crystal; symmetry; system; theory; remark; bulk elastic modulus [GPa]
MnFe4Ni15; P4/mmm; -; MEAM (force field); -; 183
YLu2Ag3; P4/mmm; -; SevenNet-l3i5 (machine-learned potential); -; 71
ZrTi3S8; R-3m; -; rVV10; -; 39
K2MnBr4; I4/mmm; -; DFT-HSE06; not the ground state; 18
Sc3Pd4Zn2; C2/m; -; PET-OMat-S (machine-learned potential); -; 100
VTi2Si2C5; P3m1; -; DFT-r2SCAN; -; 191
YbAg2P2; P-3m1; on the lattice of YbZn2P2; DFT-r2SCAN; -; 106
Hf2FeIn; P4/mmm; -; DFT-PBEsol; -; 127
YAgGa; C2/m; -; SevenNet-0 (machine-learned potential); -; 71
HgZn4S5; I-4; -; Stillinger-Weber (force field); -; 82
Mn3Pb; Pm-3m; -; DFT-PBEsol; not the ground state; 106
Ni3Au2Ga2; C2/m; on the lattice of Pd3Au2Ga2; PET-OMat-S (machine-learned potential); -; 50
Ta7Cr; I4/mmm; keeping the V7Cr lattice; DFT-r2SCAN; -; 525
NbTe3; Cmcm; -; r²SCAN+rVV10; -; 44
CoPt3; Cmmm; -; EAM (force field); -; 280
Be4FeSn; F-43m; -; DFT-r2SCAN; -; 156
Ni3Ag3Sn2; P4mm; -; PET-OMat-S (machine-learned potential); doubtful: it relaxed to a cell whose proportions differ from the given one's by over 8%; 98
MgHfN2; P3m1; -; DFT (LDA); -; 190
In4GaP4As; R3m; -; PET-MAD-S 1.6 (machine-learned potential); -; 65
Ta3MgN; Cmcm; -; DFT-PBEsol; -; 184
LaCuAl; P-6m2; -; optB88-vdW; -; 62
Ag2ZnSiSSe3; Cm; keeping the Ag2CdSiSSe3 lattice; MACE-MPA-0 (machine-learned potential); -; 37
Li7Cu; Pmmm; -; PET-OMat-S (machine-learned potential); doubtful: it relaxed to a cell whose proportions differ from the given one's by over 8%; 17
Sc3CAs; Cmcm; -; PET-OMat-S (machine-learned potential); -; 97
LiTaO2; P6_3/mmc; -; DFT-PBEsol; -; 173
Fe3CoPt2Ni2; Pmmm; -; EAM (force field); -; 179
Pt2AgIn4; R-3m; -; DFT-PBEsol; -; 91
Co4Ga3Sn; R-3m; -; MACE-MPA-0 (machine-learned potential); -; 163
Sr2CoAl; R3m; -; PET-OMat-S (machine-learned potential); -; 30
InAlPAs; P3m1; keeping the InAlPSb lattice; DFT-r2SCAN; -; 40
TlAgSe; P4/nmm; -; BEEF-vdW; -; 23
MoNi7; P-6m2; -; SevenNet-l3i5 (machine-learned potential); -; 223